First-principles data

## α-PbO2 in Pbcn
r2SCAN+rVV10 results
magnetization M: 0.00 μ_B/atom

## PtTeSe in C2/m, #12
r2SCAN+rVV10 results
magnetization M: 0.00 μ_B/atom

## LiTl<sub>3</sub>Cl<sub>6</sub> in P2<sub>1</sub>/c, #14
r2SCAN+rVV10 results
magnetization M: 0.00 μ_B/atom

## Mg<sub>4</sub>Ga<sub>3</sub>B<sub>6</sub> in Pmmm, #47
r2SCAN meta-GGA results
magnetization M: 0.00 μ_B/atom